DFT results

We ran r2SCAN+rVV10 on (0001)-oriented wurtzite-type Al0.75Sc0.25N between Zr(0001) electrodes at zero bias (hcp zirconium contacts strained to fit a film 8 cation layers thick, ordered alloy with the less common cation in zigzag chains, single polarization domain) (remark: not checked against measurements; an interface reacted) and found that its ratio of the out-of-plane polarization in the middle of the film to that of the bulk is 103 %.
We ran r2SCAN+rVV10 on a shorted capacitor of tetragonal (P4mm) PbTiO3 (001) between Pt(001) electrodes (25 cation planes thick, ending in PbO, fcc Pt strained to fit the film, abrupt single-domain model) (remark: not checked against measurements) and found that its ratio of the out-of-plane polarization in the middle of the film to that of the bulk is 98 %.
When a short-circuited TiC(001)/KNbO3(001)/TiC(001) heterostructure with KNbO3 in the tetragonal P4mm phase (16 cation planes thick, ending in NbO2 below and KO above, rock-salt TiC strained to fit the film, abrupt single-domain model, polarized away from the top interface) is calculated with r2SCAN+rVV10 (remark: not checked against measurements; the electrode is strained by up to 8.1%; carriers spilled into the film in r2SCAN+rVV10, so barriers and fields reflect a pinned band edge, not the interface), the ratio of the out-of-plane polarization in the middle of the film to that of the bulk is 44 %.
When the W(110)/wz-Al0.75Sc0.25N(0001)/W(110) heterostructure under short-circuit conditions (8 cation layers thick, ordered alloy with zigzag minority-cation chains, bcc W strained to match the film, abrupt interfaces, single domain) is calculated with r2SCAN+rVV10 (remark: not checked against measurements; the electrode is strained by up to 6.7%), the ratio of the out-of-plane polarization in the middle of the film to that of the bulk is 103 %.
We ran r2SCAN+rVV10 on a shorted capacitor of wurtzite AlN (0001) between LaO-ended LaNiO3(001) electrodes (8 cation planes thick, cubic perovskite LaNiO3 strained to fit the film, abrupt single-domain model) (remark: not checked against measurements; an electrode reconstructed; a band edge is near the Fermi level in r2SCAN+rVV10, so carriers may spill into the film) and found that its ratio of the out-of-plane polarization in the middle of the film to that of the bulk is 89 %.
When (0001)-oriented wurtzite-type GaN between Ru(0001) electrodes at zero bias (8 cation planes thick, hcp Ru strained to fit the film, abrupt single-domain model) is calculated with r2SCAN+rVV10 (remark: not checked against measurements), the ratio of the out-of-plane polarization in the middle of the film to that of the bulk is 101 %.
When a shorted SrMoO3(001)/PbZr0.5Ti0.5O3(001)/SrMoO3(001) MFM stack (tetragonal P4mm ferroelectric, SrO electrode termination) (17 cation planes thick, ending in (Zr,Ti)O2, ordered alloy, cubic perovskite SrMoO3 strained to fit the film, abrupt single-domain model) is calculated with r2SCAN+rVV10 (remark: not checked against measurements; carriers spilled into the film in r2SCAN+rVV10, so barriers and fields reflect a pinned band edge, not the interface), the ratio of the out-of-plane polarization in the middle of the film to that of the bulk is 83 %.
When a short-circuited TiN(111)/Hf0.5Zr0.5O2(001)/TiN(111) capacitor with a polar Pca2_1 film and Ti-terminated electrodes (thickness: 10 cation planes, alloy: ordered, electrodes: TiN (B1) strained to the film, model: abrupt single-domain, P reference: cubic fluorite) is calculated with r2SCAN+rVV10 (remark: not checked against measurements; the film became distorted at an interface), the ratio of the out-of-plane polarization in the middle of the film to that of the bulk is 93 %.
We ran r2SCAN+rVV10 on (0001)-oriented wurtzite-type GaN between Co(0001) electrodes at zero bias (8 cation planes thick, hcp Co strained to fit the film, abrupt single-domain model) (remark: not checked against measurements; an electrode reconstructed) and found that its ratio of the out-of-plane polarization in the middle of the film to that of the bulk is 101 %.
When (0001)-oriented wurtzite-type AlN between Ru(0001) electrodes at zero bias (10 cation planes thick, hcp Ru strained to fit the film, abrupt single-domain model) is calculated with r2SCAN+rVV10 (remark: not checked against measurements), the ratio of the out-of-plane polarization in the middle of the film to that of the bulk is 100 %.
When a short-circuited TaN(111)/ZrO2(001)/TaN(111) capacitor with a polar Pca2_1 film and Ta-terminated electrodes (8 cation layers, rock-salt TaN strained to match the film, abrupt interfaces, single domain, polarization referenced to cubic fluorite) is calculated with r2SCAN+rVV10 (remark: not checked against measurements; an electrode reconstructed), the ratio of the out-of-plane polarization in the middle of the film to that of the bulk is 114 %.
We ran r2SCAN+rVV10 on an MFM capacitor at V = 0 (film: Pca21 ZrO2 (001), both electrodes: Ag (111)) (8 cation layers thick, fcc Ag strained to match the film, abrupt interfaces, single domain, polarization referenced to cubic fluorite) (remark: not checked against measurements; the electrode is strained by up to 5.3%) and found that its ratio of the out-of-plane polarization in the middle of the film to that of the bulk is 100 %.
When an MFM capacitor at V = 0 (film: Pca21 Hf0.5Zr0.5O2 (001), both electrodes: W (110)) (8 cation planes thick, ordered alloy, bcc W strained to fit the film, abrupt single-domain model, polarization counted from cubic fluorite, with 1/2 O added and 1/2 H added for each outermost cation at its top interface, polarized away from the top interface) is calculated with r2SCAN+rVV10 (remark: not checked against measurements), the ratio of the out-of-plane polarization in the middle of the film to that of the bulk is 107 %.
We ran r2SCAN+rVV10 on the Pt(111)/wz-GaN(0001)/Pt(111) heterostructure under short-circuit conditions (8-cation-plane slab, fcc Pt epitaxially strained to the slab, atomically abrupt contacts, no domain walls) (remark: not checked against measurements) and found that its ratio of the out-of-plane polarization in the middle of the film to that of the bulk is 100 %.
When an MFM capacitor at V = 0 (film: Pca21 Hf0.5Zr0.5O2 (001), both electrodes: Cu (111)) (monodomain ordered-alloy ferroelectric 8 cation layers thick, fcc Cu constrained to its in-plane lattice, abrupt interfaces, polarization with respect to Fm-3m fluorite) is calculated with r2SCAN+rVV10 (remark: not checked against measurements), the ratio of the out-of-plane polarization in the middle of the film to that of the bulk is 113 %.
We ran r2SCAN+rVV10 on a shorted SrRuO3(001)/BaTiO3(001)/SrRuO3(001) MFM stack (tetragonal P4mm ferroelectric, RuO2 electrode termination) (17 cation planes thick, ending in BaO, cubic perovskite SrRuO3 strained to fit the film, abrupt single-domain model, with Ca in place of all the outermost cations at its top interface, polarized away from the top interface) (remark: not checked against measurements; a band edge is near the Fermi level in r2SCAN+rVV10, so carriers may spill into the film) and found that its ratio of the out-of-plane polarization in the middle of the film to that of the bulk is 64 %.